{"compound": "gaseous Mo(NtBu)(NMe2)", "system": "name: (tert-butylimido)(dimethylamido)molybdenum", "method": "B2GP-PLYP-D3(BJ)//ωB97X-D3(BJ)", "remark": "not checked against measurements; spin-contaminated", "ionisation energy (vertical) [eV]": 7.00, "EA (vertical) [eV]": 0.62, "adiabatic EA [eV]": 0.75, "vertical photodetachment energy of the anion [eV]": 0.76}
{"compound": "InGaZnO₄ with an amorphous structure", "system": "O atom (bonded to 2 In and 2 Ga; 3.79 Å from the defect) at interstitial H (charge -1; as a hydroxyl; nearest metals Ga at 2.4 Å, Zn at 2.7 Å, In at 2.7 Å, Ga at 2.9 Å and Ga at 3.0 Å)", "method": "LAK on r²SCAN geometries", "remark": "such values missed their lab check; a learned potential made the glass; metals trap two of the electrons, and in HSE06 such forms are almost never as stable as charge +1; includes a lasting rearrangement of the glass", "C_Q (e²qQ/h) of ¹⁷O [MHz]": 2.68}
{"compound": "Si₃N₄", "space_group": "P6₃/m, #176", "system": "isostructural with β-Si₃N₄, [101̄1] tensile strain under uniaxial stress conditions", "method": "DFT (r2SCAN)", "dilatation at 15% applied strain in tension [%]": 7.1, "dilatation at 17.5% applied strain in tension [%]": 8.5, "dilatation at 20% applied strain in tension [%]": 9.9, "dilatation at 22.5% applied strain in tension [%]": 11.5, "dilatation at 24% applied strain in tension [%]": 12.8, "dilatation at 25% applied strain in tension [%]": 13.6}
{"compound": "CuAl2", "space_group": "I4/mcm", "system": "He trapped at a vacancy of Al, He next to 9 Al and 4 Cu", "method": "r²SCAN+rVV10 on rescaled r²SCAN geometries", "remark": "not checked against measurements", "interstitial He–vacancy binding energy without zero-point correction (positive = attractive) [eV]": 1.43, "energy released when the vacancy captures an interstitial He atom (positive if exothermic, with r²SCAN zero-point correction) [eV]": 1.44}
{"compound": "pair of neutral Cd and Xe atoms in vacuum", "system": "μ < 0 if Xe is δ−, lowest-energy electronic solution found", "method": "scalar-relativistic r²SCAN", "μ at 1.4 Å separation [D]": 4.37, "μ at 1.5 Å separation [D]": 4.56, "μ at 1.6 Å separation [D]": 4.70, "μ at 1.8 Å separation [D]": 4.83, "μ at 2 Å separation [D]": 4.66, "μ at 2.2 Å separation [D]": 4.23}
{"compound": "gas-phase dissociation GaMe2(NMe2) → GaMe2 + NMe2", "method": "CCSD(T)//ωB97X-D3(BJ)", "remark": "not checked against measurements", "bond dissociation energy at 0 K [eV]": 3.57}
{"compound": "SnCl4 adsorbed on hydroxylated monoclinic HfO2(-111), with 2.3 terminal OH and 2.3 bridging OH per nm²", "system": "coverage 0.76 per nm², intact", "method": "r²SCAN+rVV10", "remark": "not checked against measurements; a bond of the surface opens", "E_ads (negative for stable adsorption) [eV]": -2.17}
{"compound": "gaseous benzaldehyde", "system": "O atom (bonded to C), isolated molecule", "method": "r²SCAN ΔSCF on r²SCAN+rVV10 geometries", "O 1s ionization potential (IP, relative to vacuum, aligned to one experimental line) [eV]": 537.40, "O 1s BE shift from O with 2 bonded H neighbors in H₂O vapor [eV]": -2.50, "initial-state term of ΔE_B(O 1s) relative to O attached to 2 H in H₂O gas [eV]": -0.19, "final-state contribution to the O 1s core-level shift relative to O bonded to 2 H in gas-phase H₂O [eV]": -2.31}
{"compound": "MoO2Cl2 adsorbed on bare Cu(111)", "system": "coverage 1.14 per nm², intact", "method": "r²SCAN+rVV10", "remark": "partly dissociated, with a bond stretched by over 18%; at best metastable, as a reacted form is lower in r2SCAN+rVV10", "adsorption-induced deformation energy of the surface [eV]": 0.18, "energy cost of distorting the adsorbate from its free geometry to its adsorbed geometry [eV]": 3.13, "ΔE_int of the deformed adsorbate and slab [eV]": -4.77, "nonlocal vdW term of the adsorption energy [eV]": -0.60, "ΔE_ZPE on adsorption [eV]": -0.02, "highest harmonic wavenumber of the adsorbate [cm^-1]": 989}
{"compound": "4H-SiC", "system": "(B_C + B_C) complex, 4H polytype, charge -1, spin 1/2, on the quasi-cubic site of C and the quasi-cubic site of C, about Cs symmetry, nucleus: C with 4 Si at 1.88 to 1.91 Å, 3.1 Å from the atom with the most spin, mean of 2 alike", "method": "DD-PBE0 on HSE06 geometries", "isotropic HFCC for ¹³C [MHz]": 16.1, "anisotropic ¹³C HFC A_aniso (A∥ = A_iso + 2A_aniso) [MHz]": 4.82, "spin density integrated over the atom's Voronoi cell [electrons]": 0.046}
{"compound": "an isolated pair of neutral Xe and Ba atoms", "system": "lowest electronic state found, spin-unrestricted", "method": "scalar-relativistic MP2", "remark": "unlike r2SCAN's", "net number of unpaired spins at a separation of 0.9 Å": 2}
{"compound": "4-formula-unit SrTiO₃ perovskite supercell with 3 Ba substituted for Sr", "system": "lowest arrangement found, (110) film at 0% biaxial strain, space group Pm, pseudocubic axes a ≤ b", "method": "r²SCAN+rVV10", "remark": "not checked against measurements; for one orientation of the dopants; the cell is polar, so this may be a frozen ferroelectric's response; omits the quantum motion that keeps real SrTiO3 non-polar; includes local shifts around the defects", "formal-charge ionic polarization [μC/cm²]": 21.4}
{"compound": "α-Al₂O₃", "space_group": "R3̄c, #167", "system": "point defect Rhᵢ, spin state with total moment 1 μB for defect charge +2 and 2 μB for defect charge +1", "method": "hybrid DFT (HSE06)", "remark": "such values missed their lab check", "full width at half maximum of the emission band at 0 K for electron capture at charge +2 [eV]": 0.88}
{"compound": "Sc-doped wurtzite GaN with Sc on 25% of cation sites", "system": "(0001) film, in-plane biaxial strain -1%, a single quasi-random Ga₃₆Sc₁₂N₄₈ configuration", "method": "DFT (r2SCAN)", "remark": "the same calculation in r2SCAN+rVV10 missed its lab check", "optical dielectric constant normal to the c-axis": 5.61, "extraordinary component of the high-frequency dielectric tensor, E ∥ c": 5.81}
{"compound": "SiI₂OC(CH₃)(CHC(CH₃)(O)) on the Co/Si-terminated CoSi(100) surface", "method": "rev-vdW-DF2", "remark": "an adsorbate has partly split; some starts fell apart, so it may be short-lived", "total net Bader charge summed over the adsorbate atoms [e]": -0.86, "ΔΦ_ads at an area of 1.56 nm² per adsorbate [eV]": -0.12, "highest harmonic vibrational frequency of the adsorbate [cm^-1]": 3076}
{"compound": "reaction Ru(CH3C(CH2)CHC(CH2)CH2)(EtCp)* → Ru(EtCp)* + CH3C(CH2)CHC(CH2)CH2* on Ru(10-15)", "method": "r²SCAN+rVV10//rev-vdW-DF2", "remark": "this method puts whole depositions too far uphill", "surface reaction energy ΔE, each adsorbate in its own cell [eV]": -1.48}